Calculated properties

## La4Ge3Si (No. 25)
DFT (r2SCAN) results
calculated bandgap: 0.00 eV

## Ca2Mg12Ga7 (No. 147)
DFT (r2SCAN) results
stiffness coefficient c11: 99.7 GPa
stiffness coefficient c12: 21.6 GPa
stiffness coefficient c13: 37.9 GPa
stiffness coefficient c33: 43.0 GPa
stiffness coefficient c44: 35.7 GPa
stiffness coefficient c14: -3.5 GPa